Calculated properties

* the reaction Mo(NH)Cl3* → MoCl3* + NH* on Mo/N-terminated β-Mo2N(001): harmonic transition-state theory on RPBE//rev-vdW-DF2 (remark: the program warned about an electronic state; a much lower path may exist) log10 k_f(200 °C) in s⁻¹ -2.2, log10 k_f(300 °C) in s⁻¹ 0.4, log10 k_f(400 °C) in s⁻¹ 2.2